Computed values

Compound; Symmetry; Method; Rb 4p orbital occupancy per atom; Rubidium 4p band centre (filled states only, valence band top at zero) [eV]; Np 6d orbital occupancy per atom; Np 5f orbital occupancy per atom; Neptunium 5f band centre (filled states only, valence band top at zero) [eV]; Pu 6d orbital occupancy per atom
Np1 Pu1 Rb2 S4; P2/m, No. 10; r2SCAN+rVV10; 6.0; -11.97; 1.9; 4.2; -0.74; 2.0